We ran HSE06+SOC on the GaAs0.6875Sb0.3125/In0.0625Al0.8125Ga0.125As heterojunction (substrate: In0.0625Al0.375Ga0.5625As(001)) and found that its conduction band offset of In0.0625Al0.8125Ga0.125As with respect to GaAs0.6875Sb0.3125 is 0.179 eV, its valence band offset of GaAs0.6875Sb0.3125 with respect to In0.0625Al0.8125Ga0.125As is 0.906 eV, its computed bandgap of GaAs0.6875Sb0.3125 is 0.887 eV and its computed bandgap of In0.0625Al0.8125Ga0.125As is 1.97 eV.
We ran r2SCAN+rVV10 with HSE06 band edges on a film of Nb(100) on CaF2(111), coincidence cell 3 (remark: this method failed a lab check: a barrier's change between two metals on one substrate) and found that its n-type barrier height is 2.03 eV and its p-type barrier height is 7.47 eV.
We ran r2SCAN+rVV10 with HSE06 band edges on HfSe2(0001)/Al4C3(0001), coincidence cell 2 and found that its valence band offset of HfSe2 with respect to Al4C3 is -0.285 eV and its conduction band offset of HfSe2 with respect to Al4C3 is -1.43 eV.
When 1L-Bi2Te3/1L-phosphorene is calculated with r2SCAN+rVV10, the binding energy Eb is 16.7 meV/Å², the d_interlayer is 3.48 angstrom and the interface dipole is -0.0457 eV.
We ran r2SCAN+rVV10 with HSE06 band edges on a film of Sr2Nb5O9(001) on SrO(100) (remark: this method failed a lab check: a barrier's change between two metals on one substrate) and found that its n-type barrier height is 1.28 eV and its p-type barrier height is 3.49 eV.
We ran r2SCAN+rVV10 with HSE06 band edges on a film of AlB2-type YSi2(10-11) on NaBr(100) (remark: this method failed a lab check: a barrier's change between two metals on one substrate) and found that its n-type barrier height is 2.03 eV and its p-type barrier height is 3.31 eV.
When CdF2(110)/Lu2O3(110) is calculated with r2SCAN+rVV10 with HSE06 band edges, the valence band offset of CdF2 with respect to Lu2O3 is -2.49 eV and the conduction band offset of CdF2 with respect to Lu2O3 is -2.98 eV.
We ran r2SCAN+rVV10 on Pt(100) on AlGaN2(100) [wurtzite (11-20)], coincidence cell 4 (remark: this method failed a lab check: work of separation) and found that its work of separation is 2.90 J m⁻².
When a film of NiAl(110) on BeS(110) is calculated with r2SCAN+rVV10 with HSE06 band edges (remark: this method failed a lab check: a barrier's change between two metals on one substrate), the n-type barrier height is 1.44 eV and the p-type barrier height is 2.64 eV.
When P-3m1 MgCl2(0001) on F-43m ZnTe(100), fit 2 is calculated with r2SCAN+rVV10 with HSE06 band edges, the valence band offset of MgCl2 with respect to ZnTe is -3.95 eV and the conduction band offset of MgCl2 with respect to ZnTe is 1.01 eV.
When Hf5Ti4 (P63/mcm) is calculated with r²SCAN, the largest atom-resolved magnetic moment is 0.54 μB, the magnetisation μ0M is 0.00 T, the absolute DOS spin polarization at EF is 0.00 % and the FM stabilisation energy against the most favourable competing order is -5 meV per magnetic atom.
When a Ti2AlN/ZnS(001) Schottky contact is calculated with r²SCAN, the interface energy is -1.02 J m⁻².
We ran HSE on In3ClF2 (P21/m) and found that its computed minimum direct band gap is 1.33 eV and its computed SOC-corrected band gap is 0.23 eV.
We ran r2SCAN+rVV10 on Pt(100) on GaSb(100) and found that its minimum interfacial distance is 2.44 angstrom and its interface dipole is 0.756 eV.
We ran r²SCAN on Zr12O13 (Amm2) and found that its volume per atom is 12.6 Å3/atom.
When SiGe(110) on CaGeN2(110) is calculated with r2SCAN+rVV10, the work of separation is 2.11 J m⁻², the minimum interfacial distance is 1.72 angstrom and the interface dipole is 1.25 eV.